## Si: silicon with 1 C and 2 Si added, structure fcaac3
PBEsol results
energy from the start: -3.97 eV